DFT (r2SCAN) gives a Ga atom (bonded to 5 O; to 4 O without the defect; 2.48 Å from the defect) at interstitial H (charge -1; as a hydroxyl; nearest metals Ga at 2.5 Å, Zn at 2.7 Å, In at 3.0 Å, In at 3.2 Å and Zn at 3.6 Å) in amorphous InGaZnO4 (remark: not checked against measurements; a learned potential made the glass; metals trap two of the electrons, and in HSE06 such forms are almost never as stable as charge +1; includes a lasting rearrangement of the glass; without the cell's charged background, about 0.2 eV higher per unit of positive charge; with the core hole its sign may differ) a Ga 1s XPS binding energy shift (initial-state approximation) referenced to the mean of all Ga sites in the defect-free film of 0.39 eV and an initial-state Ga 1s core-level binding energy shift relative to the same atom in the defect-free structure of 0.24 eV.